Cd3 S1 Se1 Te4 Zn3 [Cm] / r2SCAN / CBM effective mass 0.11 mₑ
As1 Ca1 In1 [P4/nmm] / PBEsol / elastic stiffness c33 73.43 GPa / elastic stiffness c44 15.72 GPa / Poisson's ratio νH in the Hill approximation 0.281 / longitudinal wave velocity of the polycrystalline aggregate 3.736 km s⁻¹ / shear sound speed (polycrystalline) 2.062 km s⁻¹ / θD from the mean sound velocity 230.2 K
rock-salt barium polonide, (1 1 0) surface, film thickness 5.0 Å / sX-LDA / ionisation energy 4.7 eV
Mo1 S6 W2 [Cm], 2D form, thickness of 2 layers / HSE06@PBE / calculated band gap 1.8 eV